[r2SCAN meta-GGA] hexagonal SnCoHf (P-62m): net magnetization = 0.0 Bohr magnetons per atom
[r2SCAN meta-GGA] tetragonal Ti2ZrGe (P4_2/n): net magnetization = 0.0 Bohr magnetons per atom
[r2SCAN meta-GGA] Co3InN (Pm-3m): net magnetization = 0.7 Bohr magnetons per atom
[r2SCAN meta-GGA] monoclinic NiCoAs4 (P2/m): net magnetization = 0.0 Bohr magnetons per atom
[r2SCAN meta-GGA] YCu4Al2 (Cmmm): net magnetization = 0.0 Bohr magnetons per atom
[r2SCAN meta-GGA] MnGa3 (Pm-3m): net magnetization = 0.9 Bohr magnetons per atom
[r²SCAN+U] triclinic AuCuF5 (P-1): net magnetization = 0.0 Bohr magnetons per atom
[r2SCAN meta-GGA] C15 Ni2Sc: net magnetization = 0.0 Bohr magnetons per atom
[r²SCAN+rVV10] tetragonal Bi2AlGa (I-42d): net magnetization = 0.0 Bohr magnetons per atom
[r2SCAN meta-GGA] cubic ZnTi3 (Pm-3m): net magnetization = 0.0 Bohr magnetons per atom
[r²SCAN+rVV10] monoclinic InAsTe3 (P2_1/m): net magnetization = 0.0 Bohr magnetons per atom
[r2SCAN meta-GGA] Li2Cd3O4 (C2/m): net magnetization = 0.0 Bohr magnetons per atom
[r²SCANh] Cu3SiO4 (C2): net magnetization = 0.0 Bohr magnetons per atom
[r2SCAN meta-GGA] BaSrO2 (R-3m): net magnetization = 0.0 Bohr magnetons per atom
[r2SCAN meta-GGA] monoclinic CoZr2P (P2_1/m): net magnetization = 0.0 Bohr magnetons per atom
[r2SCAN meta-GGA] orthorhombic AlTi2Si3 (Amm2): net magnetization = 0.0 Bohr magnetons per atom